Calculated properties

| Compound | System | Theory | Remark | E_c − ε(+1/−1) [eV] |
|---|---|---|---|---|
| substitutional F at the O site in amorphous InGaZnO₄ quenched at 3 K/ps | O site originally coordinated by Ga (1.82 Å), Zn (1.91 Å) and In (2.07 Å) | HISS | a learned potential made the glass; not checked against measurements; one site in one model; one of its charges may have a lower form; the ion has left its site, so it's more like an interstitial near a neutral vacancy; includes a lasting rearrangement of the glass | -0.26 |